Calculated properties

At the DFT-r2SCAN level, a Sb-for-Zr substitution (SbZr) in ZrC in Fm-3m shows a Bader charge on Sb of 1.65 e, an atomic magnetic moment of antimony of 0 Bohr magnetons, a defect relaxation volume of 0.2 Å³ and a closest Sb-C contact of 2.35 Å. At the DFT-r2SCAN level, a Sb-for-Ti substitution (SbTi) in TiSi in Pnma shows a Bader charge on Sb of -0.05 e, an atomic magnetic moment of antimony of 0 Bohr magnetons, a defect relaxation volume of 12.9 Å³, a closest Sb-Si contact of 2.50 Å and a closest Sb-Ti contact of 2.92 Å. According to DFT-r2SCAN, Sb migration by the interstitial mechanism in Mo2C in Pbcn (axes a < c < b) has a net Bader charge of the Sb atom in the transition state of 0.06 e, a local magnetic moment on Sb in the transition state of 0 Bohr magnetons, a relaxation volume at the saddle point of 22.8 Å³, a shortest Sb-Mo interatomic distance at the saddle point of 2.40 Å and a shortest Sb-C interatomic distance at the saddle point of 2.78 Å. At the DFT-r2SCAN level, Sb-for-Ta substitution in amorphous TaB2 (mean over sites) (remark: a learned potential made the glass) shows a Bader charge of Sb of 0.47 e, an atoms-in-molecules (AIM) volume of Sb of 16.8 Å³, a local moment on the Sb atom of 0 Bohr magnetons and a distance between Sb and the closest atom of 2.31 Å. At the DFT-PBEsol level, cleavage through a sheet of Sb on Fe sites in the (100) plane of Fe in Im-3m (3.22 Sb per nm² or 1 per 4 primitive cells of the plane, neutral cell, cut between atomic planes 1.39 Å apart, with Sb on the relaxed surface after cleaving) shows a Bader charge on Sb of -0.14 e, a closest Sb-Fe contact of 2.685 Å, a Sb height above the topmost host atom of 0.48 Å and an atomic magnetic moment of antimony of 0.05 Bohr magnetons. At the DFT-r2SCAN level, Sb_i in amorphous Ta50N32O18 (relaxed from the largest voids, mean over sites) (remark: a learned potential made the glass) shows a Bader effective charge of Sb at the easiest hop's saddle, positive for electron loss of -0.35 e, a Sb Bader volume in the transition state for the lowest-barrier migration hop of 27.4 Å³, an on-site magnetic moment of antimony at the saddle point of the lowest-activation-energy hop of 0 Bohr magnetons and a minimum Sb–neighbour separation at the saddle point of the most facile hop of 2.51 Å. According to DFT-r2SCAN, Sb hopping between interstitial positions in TaSi2 in P6222 has a net Bader charge of the Sb atom in the transition state of -0.50 e, a local magnetic moment on Sb in the transition state of 0 Bohr magnetons, a relaxation volume at the saddle point of 29.8 Å³, a shortest Sb-Si interatomic distance at the saddle point of 2.48 Å and a shortest Sb-Ta interatomic distance at the saddle point of 2.60 Å. According to r²SCAN on r²SCAN+rVV10 geometries, a Sb atom (in C3H9ClSbSeSi; bonded to Cl and Se, and to O of the surface) of the adsorbed product of the step O-SbCl2* + Se(SiMe3)2 → O-SbCl(Se(SiMe3))* + SiMe3Cl (earlier: SbCl3 binds at O-H and loses Cl as HCl) on α-cristobalite SiO2(101) with 4.9 single silanols per nm² (coverage 0.61 per nm²) (remark: the product may have lower forms) has a Sb Bader charge (ground state) of 1.61 e. At the DFT-r2SCAN level, Sb_i in amorphous W2C (relaxed from the largest voids, mean over sites) (remark: a learned potential made the glass) shows a Bader charge of Sb at rest of -0.17 e, a volume of the Bader basin of Sb at its resting site of 19.0 Å³, a magnetic moment on Sb at its relaxed site of 0 Bohr magnetons and a first-neighbour distance of the Sb atom at its local energy minimum of 2.49 Å. At the DFT-r2SCAN level, the Sb–vacancy complex (SbGe–VO) in rutile GeO2 (charge +1, atom: Sb with 5 O at 2.00 to 2.11 Å, part of the defect) (remark: the vacancy's electrons may be shared out unevenly) shows a net Bader charge on Sb in the ground state of 2.16 e.